{"compound": "gaseous SnCl3(NSi2H6)⁻", "system": "doublet, anion of: trichloro(disilylamido)tin", "method": "ωB97X-D3(BJ)", "largest Cl–Sn–N bond angle [°]": 101}
{"compound": "gaseous SnCl3(NiPr2)", "system": "name: trichloro(diisopropylamido)tin", "method": "ωB97X-D3(BJ)", "largest Cl–Sn–N bond angle [°]": 116}
{"compound": "gaseous SnCl3(NEt2)⁻", "system": "doublet, anion of: trichloro(diethylamido)tin", "method": "ωB97X-D3(BJ)", "largest Cl–Sn–N bond angle [°]": 103}
{"compound": "gaseous SnCl3(NMe2)", "system": "name: trichloro(dimethylamido)tin", "method": "ωB97X-D3(BJ)", "largest Cl–Sn–N bond angle [°]": 114}